Computed values

According to DFT-r2SCAN, CaMgGa4 (Immm, No. 71) has an average volume per atom of 20 Å^3/atom. According to DFT-r2SCAN, ScMgCu4Zn2 (P4/mmm, No. 123) has a lightness (L*) of 82, a CIELAB a* (+ red, − green) of -1, a colour coordinate b* of 11 and a C* value in CIELAB color space of 11.